Simulation summary

Fe$_{7}$Ti$_{5}$O$_{18}$ (space group #1); r2SCAN+U+rVV10, with HSE06's ε∞; maximum piezoelectric voltage constant g$_{33}$ 25.4 mV m/N; maximum electromechanical coupling coefficient k_t² 1.0 %; k²_max (thickness-shear mode) 1.1 %; max. harvester FoM e$_{31}$,f²/ε 1.1 GPa
Fe$_{7}$Ge$_{5}$O$_{18}$ (space group #1); r2SCAN+U+rVV10, with HSE06's ε∞; maximum piezoelectric voltage constant g$_{33}$ 36.4 mV m/N; maximum electromechanical coupling coefficient k_t² 1.2 %; k²_max (thickness-shear mode) 2.0 %; max. harvester FoM e$_{31}$,f²/ε 4.9 GPa